Computed values

We ran PBEsol ΔSCF on r2SCAN geometries on Al on Zr's site next to F on O's site in HfZrO4 in Pc (polar orthorhombic phase, Hf and Zr in alternate (001) planes, charge 0, on the O site with 2 Zr at 2.04 to 2.16 Å and 1 Hf at 2.13 Å, atom: Hf with 6 O at 2.01 to 2.19 Å and 1 F at 2.39 Å, 2.4 Å from the defect) (remark: such values missed their lab check, which had only other elements; the frozen core may make Hf's shifts 10 to 20% too large) and found that its Hf 4f binding energy shift with respect to the pristine bulk is 0.23 eV.

We ran r2SCAN (VASP) on NiAs-type IrSn in #194 (remark: not checked against measurements) and found that its total Fermi surface area, summed over both spins is 27.2 Å⁻², its average Fermi velocity is 9.46 ×10⁵ m/s and its electronic density of states at the Fermi energy, N(EF) is 0.367 states/(eV atom).

We ran HSE06 on r2SCAN geometries on a Ga atom (bonded to 4 O; 3.94 Å from the defect) at interstitial H (charge +1; as a hydroxyl; nearest metals Ga at 2.5 Å, Ga at 2.7 Å, In at 2.8 Å, Ga at 3.3 Å and Ga at 3.9 Å) in low-density amorphous InGaZnO4 (4.75 g/cm³) (remark: such values missed their lab check; a learned potential made the glass; includes a lasting rearrangement of the glass) and found that its ⁷¹Ga QCC (C_Q) is 13.7 MHz.

We ran rev-vdW-DF2 on a 6-atom Au cluster on monolayer 1T-HfS2 (lowest form found, unreacted with the surface) (remark: the same calculation in r2SCAN+rVV10 missed its lab check; rests on an intact structure that is metastable against reacting with the surface) and found that its island binding energy per atom with respect to well-separated adatoms (> 0 if bound) is 1.12 eV and its reaction energy for cluster(N) → cluster(N−1) + isolated adatom, all adsorbed is 1.33 eV.

We ran DFT-HSE06 on Al on a lattice site paired with S on a lattice site (AlSi–SSi) in Si (charge 0, spin 1/2, about Cs symmetry, nucleus: S with 2 Si at 2.30 Å and 1 Al at 2.43 Å, part of the defect, 2.76 Å from the atom with the most spin) (remark: the isotropic part lacks core polarization) and found that its smallest-magnitude principal value of the ³³S hyperfine tensor is 171 MHz, its ³³S A-tensor eigenvalue with the middle absolute value is 172 MHz and its largest-magnitude principal component of A(³³S) is 178 MHz.

When a surface O atom (bonded to 2 Hf, and to Hf of the adsorbate; 0.6 Å below the adsorbate-free surface's top heavy atom) beside the adsorbed product of the step O-H* + HfBr4 → O-HfBr3* + HBr on hydroxylated (-111) face of monoclinic-phase HfO2 bearing 2.3 terminal and 2.3 bridging OH groups per square nanometer (coverage 0.76 per nm²) is calculated with r2SCAN ΔSCF on r2SCAN+rVV10 geometries (remark: its lab check passed, but had no case like this; the product may have lower forms), the binding energy Eb of the oxygen 1s level with respect to the vacuum level of the surface without adsorbates (calibrated to one measured line) is 535.07 eV, the ΔEB(O 1s) relative to the substrate line is -0.14 eV, the initial-state contribution to the O 1s core-level shift relative to the substrate peak is -0.13 eV and the final-state contribution to the O 1s core-level shift relative to the substrate peak is -0.01 eV.

We ran ωB97M-V/C-PCM//B3LYP-D4 with no outer waters and a literature proton hydration energy on the protolytic equilibrium [Al(C6H5O7)(H2O)3] ⇌ [Al(C6H5O7)(OH)(H2O)2]⁻ + H⁺ in aqueous medium (ligand, in any protonation state: citrate) (remark: the same calculation in ωB97M-V/SMD missed its lab check) and found that its dissociation constant (pKa, 25 °C) is 2.7.

When interstitial H at the Σ5 (210)[001] symmetric tilt grain boundary in CsCl-type NiAl (5.45 solute atoms per nm²) is calculated with PBEsol + Landauer transport (remark: the same calculation in r2SCAN missed its lab check on pure metals' clean boundaries; may not be converged), the ΔγGB (specific resistance change from the clean GB) is 0.117 fΩ m², the resistance-area product is 0.900 fΩ m², the mean electron reflectance is 47.9 % and the Landauer–Büttiker conductance per unit area is 0.5323 ×10¹⁵ S/m².

When a vacancy of O at the 180° domain wall on (11-20) in R3c LiNbO3 (the Y wall, charge +2, defect at (0.875, 0.25, 0.625) of the non-polar parent's rhombohedral cell, one defect per 82 Å² of wall) is calculated with r2SCAN+rVV10 (remark: not checked against measurements; uncorrected for its images' field, which can attract the wall), the defect–domain-wall binding energy (positive = attractive) is 0.145 eV and the defect energy offset between the two domains, magnitude is 0.000 eV.

We ran CCSD(T)//ωB97X-D3(BJ) on the gas-phase ion-pair formation e⁻ + AlMe2Ph → AlMe2⁺ + Ph⁻ + e⁻ (remark: not checked against measurements) and found that its thermodynamic threshold energy at 0 K is 9.14 eV.

When one CH4 molecule in amorphous SiBCN with 8% H (modelled as Si28B24N54C8H10) is calculated with transition-state theory on PBE0-D3(BJ) on r2SCAN+rVV10 geometries (remark: not checked against measurements; the glass is a bond-switching model; may hold only below about 10^5 Pa; for the intact gas, which may also react with the glass; uncertain by an order of magnitude or more; a real film may be far more permeable), the decadic logarithm of the gas permeability coefficient in mol/(m s Pa), low-concentration limit, 25 °C, median of 5 model cells is -47.7.

We ran r2SCAN+rVV10//rev-vdW-DF2 on I adatom on Si/Ti-terminated Ti5Si3(0001) (remark: the same calculation in rev-vdW-DF2 missed its lab check on binding energies; run without spin, with rev-vdW-DF2's change with spin added; the program warned about an electronic state) and found that its Gibbs adsorption energy within the harmonic approximation at 200 °C and 10 Pa is -3.18 eV, its Gibbs adsorption energy within the harmonic approximation at 300 °C and 10 Pa is -2.97 eV and its Gibbs adsorption energy within the harmonic approximation at 400 °C and 10 Pa is -2.76 eV.

When a single N adatom on W(110) is calculated with transition-state theory on PBEsol with r2SCAN+rVV10's prefactor (remark: the same calculation in r2SCAN+rVV10 missed its lab check on barriers), the site-to-site jump frequency per path along the easiest direction at 25 °C is 1.8 s⁻¹, the site-to-site jump frequency per path along the easiest direction at 100 °C is 490 s⁻¹, the site-to-site jump frequency per path along the easiest direction at 250 °C is 300000 s⁻¹ and the site-to-site jump frequency per path along the easiest direction at 400 °C is 1e+07 s⁻¹.

We ran optB88-vdW//rev-vdW-DF2 on the reaction Cu(acac)* + H* → Cu* + Hacac* on Al-terminated θ-CuAl2(001) (Hacac: acetylacetone (enol), acac: acetylacetonate) (remark: this method puts whole depositions too far uphill; the surface itself rearranges) and found that its ΔE of reaction with adsorbates at infinite separation is 0.79 eV.

When ZrNi2 in Fd-3m (r2SCAN structure) is calculated with DFT-PBEsol (remark: the lattice has imaginary phonons at 295 K in one or more functionals), the ballistic conductance per unit area across the (001) plane is 0.747 ×10¹⁵ S/m², the ballistic conductance per unit area across the (110) plane is 0.774 ×10¹⁵ S/m² and the ballistic conductance per unit area across the (111) plane is 0.786 ×10¹⁵ S/m².

When the product complex for the gas-phase abstraction reaction TiF4 + SiCl3 → TiF3 + SiCl3F (doublet) is calculated with PW6B95-D3(BJ)//ωB97X-D3(BJ) (remark: not checked against measurements), the enthalpy at 298 K with respect to the infinitely separated reactants is -115.9 kJ mol⁻¹.